Computed values

Task: estimate the PBEsol result for a sheet of W2SSe3 (+0.8% uniaxial strain in its plane, at right angles to a shortest lattice vector).
Answer: CBM effective mass 0.41 mₑ

Q: What does PBEsol give for Zr2VC (space group No. 194)?
A: The mean atomic volume is 15.9 Å^3/atom.

Task: estimate the PBEsol result for LaLuO3 (space group P3m1).
Answer: θD from the mean sound velocity 271.4 K

Q: What does PBEsol give for Zr6AlSb (space group No. 12) (under biaxial strain of -1% in the (001) plane)?
A: The calculated energy gap is 0.00 eV.

Q: What does PBEsol give for HfSi3C2Ge2 (space group Cm)?
A: The mean first-shell distance at the Hf site is 2.375 angstrom.

Q: What does PBEsol give for Ba2NF (space group No. 164) (under biaxial strain of +4.5% in the (0001) plane)?
A: The CBM effective mass is 0.30 mₑ.

Q: What does PBE+D3(BJ) give for HfTiBr5Cl3 (space group No. 1) (under biaxial strain of -1.5% in the (001) plane)?
A: The lattice parameter a is 6.108 angstrom, the b is 6.264 angstrom, the c lattice constant is 7.758 angstrom, the density ρ is 4.247 g cm⁻³, the nearest-neighbor distance averaged over all atoms is 2.406 angstrom and the shortest Cl–neighbor distance in the first coordination shell is 2.190 angstrom.

Task: estimate the PBEsol result for Zr8Mo4CN3 (space group P-3m1) (at 8 GPa).
Answer: electronic density of states near the Fermi level (within about 0.4 eV) 0.895 states/eV per atom